LC-ωPBE-D3(BJ)/SMD//B3LYP-D4 gives aqueous-phase Si–F bond scission by water, assisted by H₃PO₄, in a Si(OSiH₃)₃–F cluster representing fluorinated SiO₂ (microsolvated by 3 extra waters, 1 mol/L etchant, associative route) (remark: this method missed its lab check) a ΔG of the second intermediate vs. separated reactants (adduct, 25 °C) of 50.4 kJ/mol.